calcite-type VBO3 by GGA-PBEsol -> density of states within about 0.2 eV of the Fermi level 0.420 states/eV per atom, spin polarisation near the Fermi level 100 %, largest spin moment on one atom 1.850 μB
Ca2WN2 (C2/m), (100) in-plane biaxial strain of +3% by r²SCAN -> density of states within about 0.2 eV of the Fermi level 0.383 states/eV per atom
PbSiGe2 (R3m), +2.4% uniaxial strain along [0001] by WC -> density of states within about 0.2 eV of the Fermi level 0.168 states/eV per atom, mean Fermi velocity 6.655 10⁵ m/s
V3Co2NiSi3 (P3m1), +1.6% uniaxial strain along [1-100] by GGA-PBE -> density of states within about 0.2 eV of the Fermi level 0.461 states/eV per atom, spin polarisation near the Fermi level 40.69 %, largest spin moment on one atom 0.523 μB, energy relative to the unstrained cell 2.013 meV/atom, uniaxial stress, positive in tension 3.235 GPa
RuIrO4 (Cmmm), (010) in-plane biaxial strain of -1.6% by r²SCAN -> density of states within about 0.2 eV of the Fermi level 0.420 states/eV per atom, energy relative to the unstrained cell 13.59 meV/atom, mean in-plane stress, positive in tension -12.75 GPa
FeCo2Pd (P-6m2) by GGA-PBE -> density of states within about 0.2 eV of the Fermi level 1.087 states/eV per atom, mean Fermi velocity 2.501 10⁵ m/s, spin polarisation near the Fermi level -67.39 %, largest spin moment on one atom 2.456 μB
NiCuAl2 (P-6m2) by rSCAN -> density of states within about 0.2 eV of the Fermi level 0.358 states/eV per atom
TaW2Co2 (I4/mmm) by PBE+SOC -> density of states within about 0.2 eV of the Fermi level 1.128 states/eV per atom
Ag2NiSn (Fm-3m), lattice parameters set to Cu2NiSn values by GGA-PBEsol -> density of states within about 0.2 eV of the Fermi level 0.358 states/eV per atom, mean Fermi velocity 8.993 10⁵ m/s, largest spin moment on one atom 0.000 μB
NiCu3Al4 (P4/mmm) by GGA-PBEsol -> density of states within about 0.2 eV of the Fermi level 0.229 states/eV per atom
WSnTe4 (P-6m2) by LAK -> density of states within about 0.2 eV of the Fermi level 0.315 states/eV per atom
ZrHf3Si4 (Pmm2), on the lattice of ZrTa3Si4 by rSCAN (remark: doubtful) -> density of states within about 0.2 eV of the Fermi level 0.537 states/eV per atom
Ti2TaNbRu4 (P4/mmm) by PW91 (remark: doubtful) -> density of states within about 0.2 eV of the Fermi level 0.888 states/eV per atom
TiAlN2 (R3m) by GGA-PBE -> density of states within about 0.2 eV of the Fermi level 0.479 states/eV per atom, mean Fermi velocity 2.398 10⁵ m/s
HfNbN2 (P4/mmm) by GGA-PBE -> density of states within about 0.2 eV of the Fermi level 0.432 states/eV per atom
Ba2SnPbO6 (P4/mmm) by GGA-PBEsol (remark: doubtful) -> density of states within about 0.2 eV of the Fermi level 0.050 states/eV per atom
GeSe2 (P-3m1) by optB88-vdW -> density of states within about 0.2 eV of the Fermi level 0.310 states/eV per atom, mean Fermi velocity 2.991 10⁵ m/s
hexagonal close-packed Pd by LDA -> density of states within about 0.2 eV of the Fermi level 2.296 states/eV per atom, mean Fermi velocity 2.568 10⁵ m/s
ordered Hf0.6Ti0.4N (I4/mmm) by LAK -> density of states within about 0.2 eV of the Fermi level 0.389 states/eV per atom
Cu2Bi2AsNCl2 (R3m), at 1.5 GPa by LDA -> density of states within about 0.2 eV of the Fermi level 0.485 states/eV per atom
MgTl2N2 (R-3m) by PBE+D3 (remark: doubtful) -> density of states within about 0.2 eV of the Fermi level 0.032 states/eV per atom
CoAl (R-3m), (0001) biaxial strain, ε_∥ = +2%, ε_⊥ = 0 by LDA (VWN) -> density of states within about 0.2 eV of the Fermi level 0.944 states/eV per atom, mean Fermi velocity 3.365 10⁵ m/s, spin polarisation near the Fermi level -21.51 %, largest spin moment on one atom 0.577 μB
Cu2Ag5In3 (Pm), at 1.5 GPa by r²SCAN -> density of states within about 0.2 eV of the Fermi level 0.299 states/eV per atom
NbAl (Cmme) by LDA -> density of states within about 0.2 eV of the Fermi level 0.529 states/eV per atom, mean Fermi velocity 4.731 10⁵ m/s
TaNbN (P3m1) by GGA-PBEsol -> density of states within about 0.2 eV of the Fermi level 0.373 states/eV per atom, mean Fermi velocity 6.467 10⁵ m/s
RuCu2Al6 (I4/mmm) by GGA-PBEsol -> density of states within about 0.2 eV of the Fermi level 0.396 states/eV per atom
Si3CGe2 (Imm2), (001) in-plane biaxial strain of +3% by GFN1-xTB (tight binding) -> density of states within about 0.2 eV of the Fermi level 0.038 states/eV per atom, energy relative to the unstrained cell 14.80 meV/atom, mean in-plane stress, positive in tension 4.217 GPa
CeAgCuGe2 (I-4m2), +0.5% biaxial strain in the (001) plane by GGA-PBEsol (remark: doubtful) -> density of states within about 0.2 eV of the Fermi level 1.404 states/eV per atom, spin polarisation near the Fermi level 76.67 %
SrMgCuAs2 (P3m1), on the lattice of SrMgCuSb2 by GGA-PBEsol -> density of states within about 0.2 eV of the Fermi level 0.550 states/eV per atom
MoReSe4 (P-6m2) by LDA -> density of states within about 0.2 eV of the Fermi level 0.608 states/eV per atom
antiperovskite Sc3AlC by rSCAN -> density of states within about 0.2 eV of the Fermi level 0.133 states/eV per atom
211 MAX phase V2AlC, (0001) in-plane biaxial strain of -1% by GGA-PBE -> density of states within about 0.2 eV of the Fermi level 0.567 states/eV per atom, energy relative to the unstrained cell 2.855 meV/atom, mean in-plane stress, positive in tension -3.620 GPa